crystal  space group  case  method  result
orthorhombic ordered Mg0.5Zn0.5O  Pmn2_1, no. 31  -  DFT-PBEsol  lattice constant a 3.265 Å; lattice constant b 5.468 Å; lattice constant c 5.532 Å
monoclinic YLa3O6  Cm, no. 8  neutral yttrium antisite on the lanthanum site (site 2 of 3), 30-atom cell  DFT (LDA)  mean outward shift of the defect site's first shell of neighbours -0.087 Å; largest shift of a host atom 0.130 Å
cubic elemental sodium (Na)  Im-3m, no. 229  -  WC  density of states within about 0.4 eV of the Fermi level 0.466 states/eV per atom
cubic Sc3ThAs4  Pm-3m, no. 221  strontium dopant on a thorium site, 1 in 4  DFT-r2SCAN  density of states within about 0.4 eV of the Fermi level 0.202 states/eV per atom